Task: estimate the r²SCAN result for monoclinic CsRuSe2 in C2/m, monoclinic.
Answer: calculated E_g^dir 0.35 eV

Task: estimate the r²SCAN result for elpasolite Cs2KBiF6.
Answer: B_0 33 GPa